According to ωB97X-D3(BJ), the gas-phase protolysis ZnCl2 + N2H4 → Zn(NH2NH)Cl + HCl has an internuclear separation of the reacting Zn–Cl bond in the first reactant of 2.08 Å, a Mayer's bond order for the reacting zinc-chlorine bond in the first-listed reactant of 1.10, a q(Zn) (Hirshfeld, reactant 1) of 0.56 e, a d(H–N) of the reacting bond in the second reactant of 1.02 Å and a Mayer bond order (MBO) of the reactive H–N bond in the second reactant of 0.99.

At the rev-vdW-DF2//r2SCAN+rVV10 level, the reaction O-H* + ZrCp(NMe2)3 → O-Zr(NMe2)3* + CpH (ZrCp(NMe2)3 = (cyclopentadienyl)tris(dimethylamido)zirconium) on OH-terminated amorphous SiO2 (4.1 OH nm⁻²) (1.45 nm² cell) (remark: r2SCAN+rVV10 missed its lab check on barriers; a lower path may exist; one patch of a glass that a learned potential made; the saddle may be that of another motion; the slab has a lower form) shows an activation barrier relative to the adsorbed state of 1.41 eV and an ETS relative to the separated reactants of 0.19 eV.

At the LDA level, Hf0.25Zr0.75O2:Ba (Pca2₁, 6.25% cation-site substitution, 3.12% of O sites vacant for charge balance) (stress-free, one quasi-random Zr23Hf7Ba2O62 cell, single domain, axis 1 the long one and 3 along the polarization as counted from fluorite) (remark: not checked against measurements) shows a d33 piezoelectric coefficient of -4.3 pm/V, a d31 piezoelectric coefficient of 0.1 pm/V, a d32 piezoelectric coefficient of -5.0 pm/V, a d15 piezoelectric coefficient of -2.6 pm/V, a d24 piezoelectric coefficient of 6.3 pm/V and a d33,f (clamped film, along c) of -5.85 pm/V.

According to PBEsol, a (001)-oriented SrTiO3/BaZrO3 perovskite superlattice (1 and 1 cation planes in turn, stress-free, space group Pc) (remark: not checked against measurements) has a lowest optical phonon frequency at q = 0 (40-atom cell, no non-analytic correction) of 61 cm^-1 and a highest Γ-point optical phonon frequency (40-atom cell, without LO-TO splitting) of 802 cm^-1.

At the r2SCAN with half a core hole level, an O atom (neighbours Ga at 1.86 Å (which has 4 O), Ga at 1.89 Å (5 O), Ga at 2.09 Å (5 O)) in amorphous Ga2O3 (defect-free, quenched sample 3, 1 eV broadening, energy scale calibrated to ZnO's measured peak) (remark: such values missed their lab check; a learned potential made the glass) shows an E_onset (O K-edge, σ = 0.25 Mb) of 532.69 eV, a spectral centroid Ec of the oxygen K-edge absorption in the range 528 to 548 eV of 538.98 eV, a 1st peak energy in O K-XANES (of 2 peaks) of 534.5 eV and an E_peak (O K-edge XAS, 2nd of 2 peaks) of 538.0 eV.

According to ωB97X-D3(BJ), gaseous SiF3(OPh)⁺ (doublet, cation of: trifluoro(phenoxy)silane) has a Si Hirshfeld charge of 0.73 e, a least positive Hirshfeld partial charge among the fluorine atoms of -0.15 e, a maximum F partial atomic charge (Hirshfeld) of -0.14 e, a Hirshfeld charge on the phenoxo ligand of 0.71 e, an unpaired spin population on silicon from Hirshfeld analysis of 0.01 and a Hirshfeld atomic spin population of each F of 0.00.

At the scalar-relativistic Hartree-Fock level, an isolated pair of neutral Cr and Cu atoms (lowest electronic state found, relative to the separate atoms) (remark: not checked against measurements) shows an energy relative to the separated atoms at R = 0.25 Å of 7559.5 eV, an energy relative to the separated atoms at R = 0.3 Å of 4878.8 eV, an energy relative to the separated atoms at R = 0.35 Å of 3326.3 eV, an energy relative to the separated atoms at R = 0.4 Å of 2367.2 eV, an energy relative to the separated atoms at R = 0.45 Å of 1646.4 eV and an energy relative to the separated atoms at R = 0.5 Å of 1149.7 eV.

At the PBEsol + Kubo-Greenwood level, amorphous TaC (melt-quenched, atoms at rest) (remark: the same calculation in r2SCAN missed its lab check on glasses; some light atoms bonded to each other; a learned potential made the glass) shows a ρ_res of 210 uOhm cm.